* TiI₄/α-cristobalite SiO₂(101), surface groups: 2.4 OSiMe3 nm⁻² + 2.4 OH nm⁻², intact molecule, surface coverage 0.61 nm^-2: RPBE-D3//r²SCAN+rVV10 (remark: not checked against measurements; distant slab atoms move, so it may depend on the cell's size; one of several forms of this termination) binding energy to the surface (negative if bound) -0.56 eV
* the reaction SiI3* → SiI2* + I* on Si-terminated MnP-type RhSi(011) (axes b < a < c): harmonic transition-state theory on RPBE//rev-vdW-DF2 (remark: no saddle, as the path falls straight to the products; a reactant or product has no intact minimum) lg(k_rev/s⁻¹) at 300 °C, site-normalised, unit coverages 9.6
* clean Ru(0001), ordered monolayer of the carboxylic acid C7H6O2 (R-COOH → RCOO* + ½ H2, R = phenyl), Γ = 4.54 molecules nm⁻², 2/cell: BEEF-vdW on rev-vdW-DF2 geometries (remark: this kind of calculation missed its lab check; such changes were mostly too negative) WF shift vs. uncoated substrate -1.66 eV
* Si at the bcc Mo Σ5(001) twist boundary, sitting substitutionally on Mo positions, solute excess counted as 1.01 solute atoms per nm²: PBEsol + Landauer transport (remark: the same calculation in r2SCAN missed its lab check on pure metals' clean boundaries; may not be converged) increase in resistance-area product over the clean boundary 0.010 fΩ m², area-normalized resistance 1.08 fΩ m², average reflection probability R 57.9 %, conductance per area from the Landauer formula 0.5362 ×10¹⁵ S/m²
* H atom transfer from adsorbed SiH₂Br to the Si-terminated NbSi₂(101̄2) surface, leaving SiHBr*: RPBE//rev-vdW-DF2 (remark: not checked against measurements) reaction energy for separately adsorbed reactants and products -0.34 eV
* a 3-atom Ru cluster on bare α-Al2O3(0001), lowest heaped or upright form: r²SCAN+rVV10 smallest Ru-Ru separation within the cluster 2.31 Å, nearest-neighbor distance to a surface O atom 2.11 Å, sum of the Bader charges of the cluster atoms -0.04 e, net spin magnetization of the cluster by Hirshfeld partitioning 6.0 μ_B, cluster–support adhesion energy, E_adh (gas-phase cluster fixed in the adsorbed geometry as reference, positive for binding) 3.84 eV
* glassy InGaZnO₄, Zn atom (neighbours O at 1.94, 1.98 and 2.08 Å; nearest metal In at 2.83 Å; 5.28 Å from the defect) with the most spin in its sphere at an O vacancy holding one H (charge 0; as H on metal; the missing O was bonded to 1 In and 3 Zn; nearest metals Zn at 1.7 Å, Zn at 1.9 Å, Zn at 2.6 Å, In at 2.7 Å and Ga at 3.2 Å): LAK on r²SCAN geometries (remark: not checked against measurements; a learned potential made the glass; the isotropic part lacks core polarization; this form is never the stable one in HSE06) A_iso(⁶⁷Zn) 403 MHz, principal ⁶⁷Zn HFCC (smallest in magnitude) 390 MHz, principal value of A(⁶⁷Zn) with the second-largest magnitude 393 MHz, largest-magnitude principal component of the zinc-67 hyperfine interaction 427 MHz
* CO adsorbed on the (010) surface of NiSi with mixed Ni/Si termination (lattice parameters b < a < c): optB88-vdW//rev-vdW-DF2 (remark: the same calculation in rev-vdW-DF2 missed its lab check on binding energies) Gibbs free energy change on adsorption (harmonic) at 200 °C and 10 Pa -0.07 eV, Gibbs free energy change on adsorption (harmonic) at 300 °C and 10 Pa 0.16 eV, Gibbs free energy change on adsorption (harmonic) at 400 °C and 10 Pa 0.38 eV
* polar orthorhombic (Pca21) ZrO2 with In on 3.12% of the cation sites and Ta on 3.12% of the cation sites, stress-free, one quasi-random Zr30InTaO64 cell: HSE06 (remark: not checked against measurements) a-axis lattice constant 5.269 Å, b lattice parameter 5.054 Å, unit-cell edge c 5.082 Å
* the aqueous cleavage of the Si-O bond of SiF3-OSi(OSiH3)3 (a cluster model of SiO2) by F⁻, 3 further explicit waters, etchant at 1 mol/L, associative path: LC-ωPBE-D3(BJ)/SMD//B3LYP-D4 (remark: this method missed its lab check; the change with temperature is unreliable) lg(k/s⁻¹) per bond from Eyring theory at 80 °C and c(etchant) = 1 mol/L 5.0
* the gas-phase dissociation TeOBr → TeO + Br: B2GP-PLYP-D3(BJ)//ωB97X-D3(BJ) (remark: not checked against measurements) bond dissociation energy at 0 K 1.92 eV
* substitutional N on the O site in amorphous In-Zn-O (In:Zn = 5:1), O site with Zn–O = 1.90 Å and In–O = 2.09, 2.22 Å before defect formation: HSE06 (remark: a learned potential made the glass; not checked against measurements, and a related check on crystals missed; a single hole may be bound too weakly; one site in one model) donor ionization energy (0/+) -0.16 eV, Ec − ε(-/0) -0.38 eV, ε(0/+) − Ev 2.19 eV, acceptor ionization energy (-/0) 2.40 eV
* asymmetric 48.9° grain boundary (1 -4 0)/(-10 -2 7) (Σ51) in L12 Al3Li: PBEsol (remark: not checked against measurements) excess energy of the grain boundary per unit area 0.6 J/m^2
* bixbyite In₂O₃, La-on-In substitution, In site with C2 symmetry, neutral charge state, defect concentration 1 × 10²⁰ cm⁻³: HSE06 (partly with r²SCAN force constants) + T-matrix and Boltzmann transport (remark: the same calculation in r2SCAN missed its lab check) reduction in lattice thermal conductivity at 300 K 10 %, increase in inverse thermal conductivity at 300 K 8.8 m K/kW
* Co substituting for Si at the Σ5 (310)[001] symmetric tilt grain boundary in fluorite CoSi2, solute concentration per unit boundary area: 1.12 nm⁻²: LAK + Landauer transport (remark: the same calculation in r2SCAN missed its lab check on pure metals' clean boundaries; a lower structure may exist; may not be converged) increase in resistance-area product over the clean boundary 0 fΩ m², area-normalized resistance 2.48 fΩ m², average reflection probability R 66.1 %, conductance per area from the Landauer formula 0.2669 ×10¹⁵ S/m²
* hexagonal GeO₂, Si-on-Ge substitution, ground-state configuration in each charge state: HSE06 (remark: not checked against measurements) lowest principal value of the force dipole tensor at defect charge q = 0 (positive when it dilates the crystal) -1.8 eV, second-largest principal component of the elastic dipole tensor for charge state 0 (positive if the defect expands the lattice) -1.0 eV, highest principal component of the elastic dipole tensor, P_max (charge state 0, positive for expansion of the host) -0.3 eV
* polar orthorhombic ZrO₂ (space group 29) with cation-site Lu at 12.5% and compensating O vacancies on 3.12% of the O sublattice, unstressed, disorder represented by a single Zr₂₈Lu₄O₆₂ quasirandom cell: HSE06 (remark: not checked against measurements; the polar phase is strongly distorted) calculated Eg (counting any defect levels) 5.24 eV
* formation of cyclo[CH(SiH)CHCHCHCH]* and H* from cyclo[CH(SiH₂)CHCHCHCH]* on the Sc/Si-terminated ScSi(010) slab (bulk axes c < a < b): rev-vdW-DF2 (remark: not checked against measurements; the program warned about an electronic state) reaction energy for separately adsorbed reactants and products 0.02 eV
* iPrNH2 adsorbed on bare Cu(111), intact molecule, surface coverage 1.14 nm^-2: vdW-DF2 (remark: the same calculation in r2SCAN+rVV10 missed its lab check) binding energy to the surface (negative if bound) -0.66 eV
* VSi₂ in P6₂22, slip along [0001] on the (011̄0) plane, cut between adjacent atomic planes with a spacing of 0.64 Å: r2SCAN magnitude of the slip vector 6.328 Å
* HCl adsorbed on a clean amorphous HfO₂ surface, intact molecule, surface coverage 0.84 nm^-2: r²SCAN+rVV10 (remark: not checked against measurements; one small patch, and a learned potential made the glass; at best metastable, as a reacted form is lower in r2SCAN+rVV10) binding energy to the surface (negative if bound) -0.59 eV
* TiN in Fm3̄m, self-supporting film (orientation (111), thickness 0.37 nm), 3-atomic-layer slab with two Ti-terminated surfaces: r2SCAN (remark: magnetic here, unlike the bulk, perhaps spuriously) maximum atomic magnetic moment 0.53 μ_B, min. on-site moment μ_min (negative if antiparallel to μ_max) -0.53 μ_B, net total of the atom-resolved magnetic moments (3-atom cell) 0.00 μ_B
* Si(111) with a full monolayer of H, one bound to each top Si atom, surface Si atom (bonded to 3 Si, and to Hf of the adsorbate; 0.1 Å above the adsorbate-free surface's top heavy atom) beside the adsorbed product of the step Si-H* + HfCl4 → Si-HfCl3* + HCl, θ = 0.87 nm⁻²: r²SCAN on r²SCAN+rVV10 geometries (remark: the product may have lower forms) Bader charge on Si in the ground state -0.24 e, QTAIM charge of Si in the presence of the core hole, including the hole's charge -1.49 e
* pristine RuAl(110), surface Ru atom (bonded to 6 Al and 4 Ru, and to C and W of the adsorbate; 0.1 Å above the adsorbate-free surface's top heavy atom; one of 2 alike) beside reacted W(CO)6 (split into C4O4W (on Al and Ru) and 2 × CO (on Ru)), θ = 1.00 nm⁻²: r²SCAN+rVV10 (remark: other products may be lower) length of the shortest ruthenium–aluminum bond 2.57 Å, max. Ru-Al bond distance 2.65 Å, Ru-Ru bond length (min) 2.91 Å, maximum Ru–Ru bond length 3.02 Å, distance from surface Ru to the bonded C atom of the adsorbate 1.98 Å, distance from surface Ru to the bonded W atom of the adsorbate 2.69 Å
* MoP₂ in Cmc2₁, after r2SCAN structural relaxation, unit cell with a < c < b: r²SCAN + SOC + Boltzmann transport with a constant mean free path (remark: the same calculation in r2SCAN missed its lab check; so anisotropic that a polycrystal's value can lie far from the mean) apparent carrier density 1/(e·abs(⟨RH⟩)) at 295 K 0.695 ×10²² cm⁻³, Hall mobility at 295 K divided by the mean free path in nm 1.87 cm²/Vs
* the aqueous cleavage of the Si-O bond of Si(OH)F2-OSiH3 (a cluster model of SiO2) by HO2⁻ (keeping its O-O bond), 3 further explicit waters, etchant at 1 mol/L, associative path: ωB97M-V/C-PCM//B3LYP-D4 (remark: this method missed its lab check) activation free energy at 25 °C (largest rise from the reactants or any earlier minimum, on or off the pathway) 80.7 kJ/mol, lg(k/s⁻¹) per bond from Eyring theory at 25 °C and c(etchant) = 1 mol/L -1.4
* the reaction WBr* → W* + Br* on W(110): harmonic transition-state theory on r²SCAN+rVV10//rev-vdW-DF2 (remark: the same calculation in rev-vdW-DF2 missed its lab check on barriers) log10(kf/s⁻¹) at 200 °C 9.4, log10(kf/s⁻¹) at 300 °C 9.9, log10(kf/s⁻¹) at 400 °C 10.3, lg(k_rev/s⁻¹) at 300 °C, site-normalised, unit coverages 8.3
* Na atom inserted into amorphous CaMgSi₂O₆, q = 0, cell-to-cell mean: r2SCAN (remark: a learned potential made the glass; charge or spin leaves the guest in some cells) Bader net charge qB of Na at the top of the migration barrier 0.85 e, total spin magnetic moment at the top of the migration barrier 1 μ_B, NN distance of Na (migration transition state, TS) 2.14 Å, transition-state strain energy of the glass matrix for migration 3.57 eV
* TiSi in Pnma, Pt on Ti's site: r²SCAN + defect scattering theory (remark: not checked against measurements; only the initial slope, as a whole at.% may add far less) orientationally averaged specific residual resistivity (dilute limit) 202 μΩ cm per at.%, a-axis residual resistivity per atomic percent in the dilute limit 205 μΩ cm per at.%, specific residual resistivity along the b axis (dilute limit) 183 μΩ cm per at.%, c-axis residual resistivity per atomic percent in the dilute limit 218 μΩ cm per at.%
* Al in Fm-3m, W on Al's site at the coherent twin boundary on (111), relative to its site in the bulk: r²SCAN (VASP) (remark: not checked against measurements; the reference site may not be converged) E_site at d = 0.0 Å from the fault center (hexagonal layer) -0.066 eV, relative energy of the site with local cubic stacking at a distance of 2.3 Å from the middle of the fault 0.204 eV, relative energy of the site with local cubic stacking at a distance of 4.6 Å from the middle of the fault 0.041 eV, relative energy of the site with local cubic stacking at a distance of 6.9 Å from the middle of the fault 0.068 eV
* glassy Ga₂O₃, O atom (neighbours Ga at 1.85 Å (which has 4 O), Ga at 1.86 Å (4 O), Ga at 1.88 Å (4 O)), pristine, quenched model 2: r2SCAN (remark: not checked against measurements; a learned potential made the glass) O 1s BE shift (initial state only) vs. mean O BE of the defect-free film 0.28 eV
* a (001) superlattice of rutile TiO2 and GeO2, 5 and 1 cation planes in turn, stress-free, space group C2/m, the ideal rutile cell's axes a ≤ b, single domain at 0 K and fixed strain: PBEsol (remark: the same calculation in r2SCAN+rVV10 missed its lab check; undoped rutile TiO2 comes out much too soft) smallest principal static dielectric constant εs,min 114, intermediate principal static relative permittivity 170, max. principal static k-value 210